Computed values

* ZrNb₄Mn₅(1 1 0) surface (space group P4/mmm, #123), d_slab = 8.6 Å: DFT-PBEsol surface energy 2.70 J/m²
* FeCo₅(1 1 0) surface (space group P4/mmm, #123), d_slab = 6.9 Å: PET-OMat-S (machine-learned potential) surface energy 2.60 J/m²
* ZrRhAs(1 1 0) surface (space group F4̄3m, #216), d_slab = 4.3 Å: r2SCAN+rVV10 (remark: doubtful: it includes the strain energy of another functional's geometry) surface energy 1.93 J/m²
* YScO3 (space group R-3), (10-11) surface, 13.6 Å film: DFT-r2SCAN surface energy 1.83 J/m²
* CuO2Br (space group R-3m), (11-20) surface, 4.7 Å film: DFT-HSE06 (remark: doubtful: it includes the strain energy of another functional's geometry) surface energy 0.32 J/m²
* SrNiCu₂(101̄0) surface (space group R3̄m, #166), d_slab = 7.1 Å: SCAN+rVV10 (remark: doubtful: it includes the strain energy of another functional's geometry) surface energy 1.47 J/m²
* Zr₃PtPd₂Zn₃(101̄0) surface (space group P6̄2m, #189), d_slab = 6.2 Å: DFT (LDA) (remark: doubtful: it includes the strain energy of another functional's geometry) surface energy 2.41 J/m²
* Ta₂Nb₅Co₆(101̄1) surface (space group R3̄m, #166), d_slab = 4.2 Å: MACE-MPA-0 (machine-learned potential) surface energy 2.69 J/m²
* Pd₃Sb₂(0 1 0) surface (space group Ibam, #72), d_slab = 16.3 Å: DFT-PBEsol surface energy 0.70 J/m²
* rutile VO2 (space group P42/mnm), (100) surface, 9.1 Å film: PBEsol+U (remark: doubtful: it includes the strain energy of another functional's geometry) surface energy 0.49 J/m²
* NaClF₂(101̄0) surface (space group R3̄m, #166), d_slab = 6.5 Å: DFT-HSE06 (remark: doubtful: it includes the strain energy of another functional's geometry) surface energy 0.27 J/m²
* Sc2N (space group R-3m), (11-20) surface, 8.0 Å film: DFT-PBEsol surface energy 1.81 J/m²
* YIrSi₃(1 0 0) surface (space group I4mm, #107), d_slab = 8.3 Å: r2SCAN+SOC (remark: doubtful: it includes the strain energy of another functional's geometry) surface energy 1.32 J/m²
* Sr8MgIn2 (space group Immm), (010) surface, 9.6 Å film: DFT-HSE06 (remark: doubtful: it includes the strain energy of another functional's geometry) surface energy 0.40 J/m²
* Ti₂Fe₃Pt₄(0 0 1) surface (space group C2/m, #12), d_slab = 7.7 Å: DFT-r2SCAN (remark: doubtful) surface energy 2.25 J/m²
* Sr₂Ca₂In₂N(1 1 0) surface (space group I4₁/amd, #141), d_slab = 7.3 Å: DFT-PBEsol surface energy 0.79 J/m²
* ordered Ga₀.₄Al₀.₆As(0 1 0) surface (space group Cm, #8), d_slab = 4.0 Å: DFT-HSE06 surface energy 0.60 J/m²
* hexagonal Ti₃Sn(101̄0) surface, d_slab = 5.1 Å: DFT-HSE06 (remark: doubtful: it includes the strain energy of another functional's geometry) surface energy 1.71 J/m²
* CrP₂(1 0 0) surface (space group C2/m, #12), d_slab = 7.1 Å: DFT-HSE06 (remark: doubtful: it includes the strain energy of another functional's geometry) surface energy 1.72 J/m²
* Ba₂NH(112̄0) surface (space group P3̄m1, #164), d_slab = 3.9 Å: DFT-r2SCAN surface energy 0.36 J/m²
* scheelite LuNbO₄(0 0 1) surface (space group I4₁/a, #88), d_slab = 10.7 Å: DFT-HSE06 surface energy 0.87 J/m²
* VMn₂Co(1 1 0) surface (space group Fm3̄m, #225), d_slab = 8.0 Å: MACE-MPA-0 (machine-learned potential) surface energy 2.26 J/m²
* ordered Ca₂AgIn₀.₅Ga₀.₅(112̄0) surface (space group R3̄m, #166), d_slab = 13.0 Å: PET-MAD-S 1.6 (machine-learned potential) surface energy 0.70 J/m²
* ordered Hg₀.₈Zn₀.₂Se₀.₄Te₀.₆(112̄0) surface (space group R3m, #160), d_slab = 4.4 Å: DFT-r2SCAN surface energy 0.10 J/m²